DFT results

According to DD-r2SCAN, Be on Si's site next to Mg on Si's site in 4H-SiC (space group P63mc) (on the hexagonal site of Si and the hexagonal site of Si, net spin 1 μB at charge -1 and 0 μB at charge -2, in a metastable form at charge -2) (remark: the spin is unsure; such values missed their lab check) has a vertical emission energy if radiative (electron capture at charge -1) of 1.79 eV, a vertical photoionization energy (electron release from charge -2) of 2.57 eV, a vertical emission energy if radiative (hole capture at charge -2) of 0.93 eV and a vertical photoionization energy (hole release from charge -1) of 1.71 eV. According to DD-r2SCAN, a substitutional selenium impurity at the oxygen site in beta-gallium oxide (space group C2/m, no. 12) (O sublattice position coordinated by 3 Ga atoms, mean separation 1.91 Å, total spin magnetization 0 μB (charge state +2), 1 μB (charge state +1)) (remark: a lower electronic state was found; one charge is never the lowest (negative U); such values missed their lab check) has a vertical emission energy if radiative (electron capture at charge +2) of 0.57 eV. According to DD-r2SCAN, a substitutional sulfur impurity paired with a substitutional indium impurity in Si (silicon) (spin-polarized, total moment 0 μB at charge state +1 and 1 μB at charge state 0) (remark: such values missed their lab check) has a vertical emission energy if radiative (electron capture at charge +1) of 0.22 eV, a vertical photoionization energy (electron release from charge 0) of 0.32 eV, a vertical emission energy if radiative (hole capture at charge 0) of 0.83 eV and a vertical photoionization energy (hole release from charge +1) of 0.93 eV. At the HSE06 level, an interstitial hydrogen atom paired with an oxygen vacancy in m-hafnium oxide (on O bonded to 3 Hf at 2.08 Å on average, magnetization 1 μB per cell at charge +2 and 0 μB per cell at charge +1, not the lowest-energy form at charge +1) (remark: one charge is never the lowest (negative U); the pair isn't bound at some charges; the host also self-traps holes; such energies were too low in their lab check) shows a vertical emission energy if radiative (hole capture at charge +1) of 2.91 eV and a vertical photoionization energy (hole release from charge +2) of 4.99 eV. According to r2SCAN, a silicon vacancy paired with a substitutional zirconium impurity at the silicon site in α-quartz silica (space group P3₂21, no. 154) (spin-polarized, total moment 1 μB at charge state +1 and 0 μB at charge state 0) (remark: such energies were too low in their lab check) has a vertical emission energy if radiative (electron capture at charge +1) of 4.58 eV and a vertical photoionization energy (hole release from charge +1) of 2.03 eV. At the HISS level, Cu on La's site in hexagonal La2O3 (space group P-3m1) (net spin 1 μB at charge -1 and 0 μB at charge -2) (remark: it has rearranged away from the named sites; such values missed their lab check) shows a vertical emission energy if radiative (electron capture at charge -1) of 0.65 eV and a vertical photoionization energy (electron release from charge -2) of 4.65 eV. According to r2SCAN, an oxygen vacancy paired with a substitutional lanthanum impurity at the zirconium site in HfZrO₄ (HZO) (space group Pc, no. 7) (O site, 1 Hf + 2 Zr neighbours at a mean 2.11 Å, net moment 1 μB at charge -2 and 0 μB at charge -3) (remark: one charge is never the lowest (negative U); the host also self-traps holes; such energies were too low in their lab check) has a vertical emission energy if radiative (hole capture at charge -3) of 3.63 eV. According to HISS, a substitutional vanadium impurity at the magnesium site in MgO (magnesium oxide) (spin-polarized, total moment 2 μB at charge state +1 and 3 μB at charge state 0) (remark: such values missed their lab check) has a vertical emission energy if radiative (electron capture at charge +1) of 2.25 eV, a vertical photoionization energy (electron release from charge 0) of 5.00 eV, a vertical emission energy if radiative (hole capture at charge 0) of 2.81 eV and a vertical photoionization energy (hole release from charge +1) of 5.56 eV. At the HSE06 level, Re on Al's site in wurtzite AlN (space group P63mc) (net spin 1 μB at charge -1 and 0 μB at charge -2, in a metastable form at charge -1) (remark: such energies were too low in their lab check) shows a vertical emission energy if radiative (electron capture at charge -1) of 0.19 eV, a vertical photoionization energy (electron release from charge -2) of 1.89 eV, a vertical emission energy if radiative (hole capture at charge -2) of 3.70 eV and a vertical photoionization energy (hole release from charge -1) of 5.40 eV. At the DD-r2SCAN level, a substitutional niobium impurity at the gallium site in GaAs (gallium arsenide) (spin-polarized, total moment 1 μB at charge state +1 and 2 μB at charge state 0) (remark: such values missed their lab check) shows a vertical emission energy if radiative (electron capture at charge +1) of 1.00 eV, a vertical photoionization energy (electron release from charge 0) of 1.20 eV, a vertical emission energy if radiative (hole capture at charge 0) of 0.14 eV and a vertical photoionization energy (hole release from charge +1) of 0.35 eV. According to DD-r2SCAN, As on In's site in zinc-blende InP (space group F-43m) (net spin 0 μB at charge +2 and 1 μB at charge +1) (remark: such values missed their lab check) has a vertical emission energy if radiative (electron capture at charge +2) of 0.61 eV, a vertical photoionization energy (electron release from charge +1) of 1.15 eV, a vertical emission energy if radiative (hole capture at charge +1) of 0.33 eV and a vertical photoionization energy (hole release from charge +2) of 0.87 eV. According to r2SCAN, a substitutional molybdenum impurity at the aluminum site in α-alumina (space group R3̄c, no. 167) (spin-polarized, total moment 2 μB at charge state +1 and 3 μB at charge state 0) (remark: such energies were too low in their lab check) has a vertical emission energy if radiative (electron capture at charge +1) of 3.34 eV, a vertical photoionization energy (electron release from charge 0) of 5.46 eV, a vertical emission energy if radiative (hole capture at charge 0) of 1.69 eV and a vertical photoionization energy (hole release from charge +1) of 3.81 eV. According to HSE06, a substitutional titanium impurity at the yttrium site in C-type yttrium oxide (Y sublattice position coordinated by 6 O atoms, mean separation 2.28 Å, total spin magnetization 1 μB (charge state 0), 2 μB (charge state -1)) (remark: the host also self-traps holes; such energies were too low in their lab check) has a vertical emission energy if radiative (hole capture at charge -1) of 3.97 eV. At the HSE06 level, N on C's site in C (space group Fd-3m) (net spin 0 μB at charge +1 and 1 μB at charge 0) (remark: such energies were too low in their lab check) shows a vertical emission energy if radiative (electron capture at charge +1) of 0.55 eV, a vertical photoionization energy (electron release from charge 0) of 3.22 eV, a vertical emission energy if radiative (hole capture at charge 0) of 2.08 eV and a vertical photoionization energy (hole release from charge +1) of 4.75 eV. According to r2SCAN, a gallium vacancy paired with a substitutional beryllium impurity at the gallium site in GaN (gallium nitride) (M_tot = 3 μ_B at q = -1, M_tot = 2 μ_B at q = -2, metastable state at q = -2) (remark: the spin is unsure; such energies were too low in their lab check) has a vertical emission energy if radiative (electron capture at charge -1) of 0.76 eV, a vertical photoionization energy (electron release from charge -2) of 1.48 eV, a vertical emission energy if radiative (hole capture at charge -2) of 0.89 eV and a vertical photoionization energy (hole release from charge -1) of 1.61 eV. According to DD-r2SCAN, a substitutional palladium impurity at the zirconium site in baddeleyite (zirconia) (M_tot = 2 μ_B at q = +2, M_tot = 1 μ_B at q = +1, metastable state at q = +2) (remark: the same atoms are lower as another defect; such values missed their lab check) has a vertical emission energy if radiative (electron capture at charge +2) of 4.04 eV.